DFT results

Task: estimate the r²SCAN-D4//ωB97X-D3(BJ) result for non-resonant production of the fragment ion pair Ga⁺ + CF3⁻ by electron impact on gaseous Ga(CF3) (remark: not checked against measurements).
Answer: thermodynamic threshold energy at 0 K 7.24 eV